| formula | symmetry | functional | remark | ΔEf [eV atom⁻¹] |
|---|---|---|---|---|
| Li6PO5I | F-43m | SOGGA | - | -2.13 |
| Au3InSnBi | R3 | MACE-MPA-0 (machine-learned potential) | - | -0.09 |
| RbGeP | R3m | r²SCAN+D3(BJ) | - | -0.35 |
| K2BaW2O8 | R-3m | TPSS | doubtful: it includes the strain energy of another functional's geometry | -2.34 |
| K2MgGeSe3S | Cm | r²SCAN | - | -1.16 |
| thallium vanadium sulfide (Tl3VS4) | I-43m | r²SCAN+SOC | - | -0.70 |
| SrSiAs2 | I-42d | r²SCAN | - | -0.75 |
| Ca-Ga-Al compound Ca4Ga2Al | R-3m | BEEF-vdW | - | -0.28 |
| Rh-Cu compound RhCu8 | I4/mmm | r²SCAN | - | 0.01 |
| Pb7S3Se4 | R3m | HSE06 | - | -0.59 |
| W-Al compound W2Al | I4/mmm | HSE06 | - | 0.03 |
| NbNiPd | I4mm | HSE06 | - | -0.34 |